Computed values

We ran r2SCAN ΔSCF on r2SCAN+rVV10 geometries on a surface Co atom (bonded to 9 Co, and to Se of the adsorbate; 0.1 Å above the adsorbate-free surface's top heavy atom; one of 3 alike) beside reacted H2Se (split into Se (on Co) and 2 × H (on Co)) on bare Co(0001) (coverage 1.19 per nm²) (remark: its lab check passed, but had no case like this; other products may be lower; about the mean of a spin-split line) and found that its Co 2p3/2 chemical shift referenced to the substrate's own Co 2p3/2 line is -0.13 eV, its initial-state Co 2p3/2 chemical shift referenced to the substrate signal is -0.10 eV and its screening component of the substrate-referenced cobalt 2p3/2 binding-energy shift is -0.03 eV.
When a surface Co atom (bonded to 7 Si, and to Cl of the adsorbate; 0.4 Å below the adsorbate-free surface's top heavy atom) beside intact adsorbed MoOCl4 on pristine CoSi₂(111) terminated by a complete Si–Co–Si triple layer (surface coverage 0.91 nm⁻²) is calculated with r2SCAN ΔSCF on r2SCAN+rVV10 geometries (remark: its lab check passed, but had no case like this; partly dissociated, with a bond stretched by over 18%; at best metastable, as a reacted form is lower), the Co 2p3/2 chemical shift referenced to the substrate's own Co 2p3/2 line is -0.27 eV, the initial-state Co 2p3/2 chemical shift referenced to the substrate signal is -0.08 eV and the screening component of the substrate-referenced cobalt 2p3/2 binding-energy shift is -0.19 eV.
We ran RPBE ΔSCF on r2SCAN+rVV10 geometries on a Co atom (bonded to 4 C and Co, and to 2 Ru of the surface; one of 2 alike) of intact adsorbed dicobalt hexacarbonyl tert-butylacetylene on clean (0001) surface of ruthenium (surface coverage 0.63 nm⁻²) (remark: not checked against measurements; partly dissociated, with a bond stretched by over 18%; less sure for a transition metal in a compound) and found that its core-level Co 2p3/2 binding-energy shift (relative to Co bonded to 5 C and Co in gaseous CCTBA, after adding the adsorbate-free surface's work function) is -2.62 eV.
When a Co atom (bonded to 5 C, and to Cu of the surface; one of 2 alike) of intact adsorbed Co2(CO)8 on clean (111) surface of copper (surface coverage 1.14 nm⁻²) is calculated with RPBE ΔSCF on r2SCAN+rVV10 geometries (remark: not checked against measurements; at best metastable, as a reacted form is lower; less sure for a transition metal in a compound), the work-function-corrected Co 2p3/2 BE shift (adsorbate-free surface Φ added) relative to Co bonded to 5 C and Co in gas-phase Co₂(CO)₈ is -2.91 eV.
We ran PBEsol ΔSCF on r2SCAN+rVV10 geometries on a Co atom (in C12H10Co2O6; bonded to 5 C, and to Al of the surface) of reacted dicobalt hexacarbonyl tert-butylacetylene (rearranged) on clean (101̄0)-oriented AlN surface (surface coverage 0.59 nm⁻²) (remark: not checked against measurements; other products may be lower; less sure, as electrons probably drifted into a level that the hole pulls down; less sure for a transition metal in a compound) and found that its core-level Co 2p3/2 binding-energy shift (relative to Co bonded to 5 C and Co in gaseous CCTBA) is -1.12 eV.
We ran HSE06 ΔSCF on r2SCAN+rVV10 geometries on a Co atom (bonded to 4 C and Co) of intact adsorbed dicobalt hexacarbonyl tert-butylacetylene on bare (0001) β-Si₃N₄ (surface coverage 0.67 nm⁻²) (remark: not checked against measurements; the surface is metastable, as it has a lower form; partly dissociated, with a bond stretched by over 18%; at best metastable, as a reacted form is lower; a bond of the surface opens; less sure for a transition metal in a compound) and found that its core-level Co 2p3/2 binding-energy shift (relative to Co bonded to 5 C and Co in gaseous CCTBA) is -0.26 eV.
We ran PBEsol ΔSCF on r2SCAN+rVV10 geometries on a Co atom (bonded to 3 C, and to 2 Si and 2 Ni of the surface) of intact adsorbed CoCp(CO)2 on pristine (010) facet of Pnma NiSi (smallest lattice constant b) (surface coverage 0.89 nm⁻²) (remark: not checked against measurements; the thin slab distorts; the surface is metastable, as it has a lower form; partly dissociated, with a bond stretched by over 18%; less sure for a transition metal in a compound) and found that its core-level Co 2p3/2 binding-energy shift (relative to Co bonded to 7 C in gaseous CoCp(CO)2, after adding the adsorbate-free surface's work function) is -2.68 eV.
We ran PBEsol ΔSCF on r2SCAN+rVV10 geometries on a Co atom (in C8H17CoN2; bonded to 2 N, and to 2 O of the surface) of the adsorbed product of the step O-H* + Co(iPr-amd)2 → O-Co(iPr-amd)* + HiPr-amd (iPr-amd = N,N'-diisopropylacetamidinato) on α-cristobalite SiO₂(101) surface with 4.9 single silanol groups per nm² (surface coverage 0.61 nm⁻²) (remark: not checked against measurements; the product may have lower forms; less sure, as electrons probably drifted into a level that the hole pulls down; about the mean of a spin-split line; functionals disagree widely; less sure for a transition metal in a compound) and found that its ΔBE(Co 2p3/2) relative to Co coordinated to 7 C in gaseous CoCp(CO)2 is -0.81 eV.
We ran r2SCAN ΔSCF on r2SCAN+rVV10 geometries on a Co atom (in C7H5CoO2; bonded to 7 C) of reacted CoCp(CO)2 (turned into C7H7CoNO2 (with NH2 from the slab, on Hf)) on aminated monoclinic HfO₂(001) slab with 3.8 NH₂ and 3.8 OH per nm², both in bridge sites (surface coverage 0.95 nm⁻²) (remark: not checked against measurements; the surface is metastable, as it has a lower form; other products may be lower; less sure for a transition metal in a compound) and found that its ΔBE(Co 2p3/2) relative to Co coordinated to 7 C in gaseous CoCp(CO)2 is -2.34 eV, its initial-state part of the Co 2p3/2 shift (relative to Co bonded to 7 C in gaseous CoCp(CO)2) is -1.13 eV and its final-state (screening) part of the Co 2p3/2 shift (relative to Co bonded to 7 C in gaseous CoCp(CO)2) is -1.21 eV.